Calculated properties

AuSb₂As [#8] by r²SCAN => L* (CIELAB colour) 90, redness (a*) -2, CIE 1976 b* coordinate -1, CIELAB chroma 2